Simulation summary

Compound & Case & Functional & Remark & O–H bond length in charge state +2 [Å] & Harmonic O–H stretching wavenumber in charge state +2 [cm⁻¹] & Anharmonic oxygen-hydrogen stretching wavenumber, charge +2 [cm⁻¹] & Harmonic ν(O-D) at q = +2 [cm⁻¹] & O-D stretch frequency including anharmonicity, defect charge +2 [cm⁻¹] \\
\hline
Si_Ga+H near the a-SiO$_{2}$/a-InGaZnO$_{4}$ interface (model 2) & distance from interface 1 into the amorphous InGaZnO$_{4}$: 4.2 Å & DFT (r2SCAN) & one site in one model; this method missed its lab check & 0.964 & 3766 & 3588 & 2742 & 2647 \\